At the r2SCAN with the gap of HSE06, with independent particles level, SnBi2S4 in Pnma, #62 shows an imaginary part of the film's refractive index at 365 nm of 2.65 and an optical constant n of the film at a wavelength of 365 nm of 4.17.

According to r2SCAN, with independent particles, U3O8 in P-62m has an imaginary part of the film's refractive index at 365 nm of 0.91 and an optical constant n of the film at a wavelength of 365 nm of 3.07.

According to r2SCAN, with independent particles, ordered In0.25Al0.75Bi in I-42m, #121 has an imaginary part of the film's refractive index at 365 nm of 2.80 and an optical constant n of the film at a wavelength of 365 nm of 4.04.

At the r2SCAN, with independent particles level, Hf2TaPt6 in Cmcm shows an imaginary part of the film's refractive index at 365 nm of 2.43 and an optical constant n of the film at a wavelength of 365 nm of 4.04.

According to r2SCAN, with independent particles, Au3ReTa2 in P4/mmm, #123 has an imaginary part of the film's refractive index at 365 nm of 2.70 and an optical constant n of the film at a wavelength of 365 nm of 3.62.

At the r2SCAN with the gap of HSE06, with independent particles level, NiScLiSi in F-43m, #216 shows an imaginary part of the film's refractive index at 365 nm of 2.09 and an optical constant n of the film at a wavelength of 365 nm of 3.61.

At the r2SCAN, with independent particles level, V3Pb2O9 in P-3m1, #164 shows an imaginary part of the film's refractive index at 365 nm of 2.35 and an optical constant n of the film at a wavelength of 365 nm of 2.27.

At the r2SCAN, with independent particles level, CoRuSi3 in P-4c2 shows an imaginary part of the film's refractive index at 365 nm of 1.96 and an optical constant n of the film at a wavelength of 365 nm of 3.42.

According to r2SCAN, with independent particles, ReTaSi4 in P4/mmm, #123 has an imaginary part of the film's refractive index at 365 nm of 2.37 and an optical constant n of the film at a wavelength of 365 nm of 4.29.

At the r2SCAN, with independent particles level, ScGd3O in Pm-3m, #221 shows an imaginary part of the film's refractive index at 365 nm of 2.29 and an optical constant n of the film at a wavelength of 365 nm of 1.55.

According to r2SCAN, with independent particles, BiSc2O2 in I4/mmm has an imaginary part of the film's refractive index at 365 nm of 1.64 and an optical constant n of the film at a wavelength of 365 nm of 2.91.

According to r2SCAN, with independent particles, MoAlGe in P3112 has an imaginary part of the film's refractive index at 365 nm of 2.35 and an optical constant n of the film at a wavelength of 365 nm of 3.87.

At the r2SCAN, with independent particles level, InRe5Y3 in P63/mmc, #194 shows an imaginary part of the film's refractive index at 365 nm of 2.80 and an optical constant n of the film at a wavelength of 365 nm of 2.39.

According to r2SCAN+U, with independent particles, PtFe2NaO4 in P-3m1, #164 has an imaginary part of the film's refractive index at 365 nm of 1.33 and an optical constant n of the film at a wavelength of 365 nm of 2.40.

At the r2SCAN with the gap of HSE06, with independent particles level, Sn2Ag3Si3P6 in I-43m, #217 shows an imaginary part of the film's refractive index at 365 nm of 2.42 and an optical constant n of the film at a wavelength of 365 nm of 3.97.

According to r2SCAN, with independent particles, Ni13Co2 in P-1, #2 has an imaginary part of the film's refractive index at 365 nm of 3.19 and an optical constant n of the film at a wavelength of 365 nm of 1.39.